| compound | space group | theory | result |
|---|---|---|---|
| NiAs-type scandium monotelluride | - | r²SCAN+rVV10, harmonic | min. cell-doubling phonon freq. (r2SCAN, imaginary as negative) 50 cm⁻¹; largest vibrational wavenumber at the Brillouin-zone centre (r2SCAN, LO shift omitted) 219 cm⁻¹; min ω_opt(Γ) (r2SCAN, < 0 if imaginary) 122 cm⁻¹; average phonon frequency (r2SCAN) 146 cm⁻¹; vibrational zero-point energy at the r²SCAN level 27.2 meV atom⁻¹; high-to-low edge ratio of the lowest-lying vibrational band gap at the r2SCAN level (1 if no gap opens) 1.06 |
| CsV3O8 | P21/m | r²SCAN+rVV10, harmonic | min. cell-doubling phonon freq. (r2SCAN, imaginary as negative) 20 cm⁻¹; largest vibrational wavenumber at the Brillouin-zone centre (r2SCAN, LO shift omitted) 1048 cm⁻¹; min ω_opt(Γ) (r2SCAN, < 0 if imaginary) 48 cm⁻¹; average phonon frequency (r2SCAN) 398 cm⁻¹; vibrational zero-point energy at the r²SCAN level 73.9 meV atom⁻¹; high-to-low edge ratio of the lowest-lying vibrational band gap at the r2SCAN level (1 if no gap opens) 1.2 |
| BaAu2SiSe4 | I222, orthorhombic | r²SCAN+rVV10, harmonic | min. cell-doubling phonon freq. (r2SCAN, imaginary as negative) 12 cm⁻¹; largest vibrational wavenumber at the Brillouin-zone centre (r2SCAN, LO shift omitted) 414 cm⁻¹; min ω_opt(Γ) (r2SCAN, < 0 if imaginary) 28 cm⁻¹; average phonon frequency (r2SCAN) 146 cm⁻¹; vibrational zero-point energy at the r²SCAN level 27.1 meV atom⁻¹; ratio of the upper to the lower edge of the first phononic band gap (r2SCAN with van der Waals correction, 1 if gapless) 1.086 |
| Sb4As3 | R-3m, rhombohedral | r²SCAN+rVV10, harmonic | min. cell-doubling phonon freq. (r2SCAN, imaginary as negative) 14 cm⁻¹; largest vibrational wavenumber at the Brillouin-zone centre (r2SCAN, LO shift omitted) 212 cm⁻¹; min ω_opt(Γ) (r2SCAN, < 0 if imaginary) 27 cm⁻¹; average phonon frequency (r2SCAN) 121 cm⁻¹; vibrational zero-point energy at the r²SCAN level 22.5 meV atom⁻¹; high-to-low edge ratio of the lowest-lying vibrational band gap at the r2SCAN level (1 if no gap opens) 1.26 |
| K2ZnTe2 | Ibam | r²SCAN+rVV10, harmonic | min. cell-doubling phonon freq. (r2SCAN, imaginary as negative) 17 cm⁻¹; largest vibrational wavenumber at the Brillouin-zone centre (r2SCAN, LO shift omitted) 190 cm⁻¹; min ω_opt(Γ) (r2SCAN, < 0 if imaginary) 50 cm⁻¹; average phonon frequency (r2SCAN) 103 cm⁻¹; vibrational zero-point energy at the r²SCAN level 19.1 meV atom⁻¹; high-to-low edge ratio of the lowest-lying vibrational band gap at the r2SCAN level (1 if no gap opens) 1 |
| Y3Au4Zn2 | Amm2, orthorhombic | r²SCAN+rVV10, harmonic | min. cell-doubling phonon freq. (r2SCAN, imaginary as negative) 39 cm⁻¹; largest vibrational wavenumber at the Brillouin-zone centre (r2SCAN, LO shift omitted) 168 cm⁻¹; min ω_opt(Γ) (r2SCAN, < 0 if imaginary) 65 cm⁻¹; average phonon frequency (r2SCAN) 109 cm⁻¹; vibrational zero-point energy at the r²SCAN level 20.2 meV atom⁻¹; high-to-low edge ratio of the lowest-lying vibrational band gap at the r2SCAN level (1 if no gap opens) 1 |
| Ag2GeS3 | Cmc2_1, orthorhombic | r²SCAN+rVV10, harmonic | min. cell-doubling phonon freq. (r2SCAN, imaginary as negative) 5 cm⁻¹; largest vibrational wavenumber at the Brillouin-zone centre (r2SCAN, LO shift omitted) 421 cm⁻¹; min ω_opt(Γ) (r2SCAN, < 0 if imaginary) 23 cm⁻¹; average phonon frequency (r2SCAN) 181 cm⁻¹; vibrational zero-point energy at the r²SCAN level 33.7 meV atom⁻¹; high-to-low edge ratio of the lowest-lying vibrational band gap at the r2SCAN level (1 if no gap opens) 1.12 |
| Y5SbTe4 | I4/mmm, tetragonal | r²SCAN+rVV10, harmonic | min. cell-doubling phonon freq. (r2SCAN, imaginary as negative) 18 cm⁻¹; largest vibrational wavenumber at the Brillouin-zone centre (r2SCAN, LO shift omitted) 200 cm⁻¹; min ω_opt(Γ) (r2SCAN, < 0 if imaginary) 33 cm⁻¹; average phonon frequency (r2SCAN) 116 cm⁻¹; vibrational zero-point energy at the r²SCAN level 21.5 meV atom⁻¹; high-to-low edge ratio of the lowest-lying vibrational band gap at the r2SCAN level (1 if no gap opens) 1 |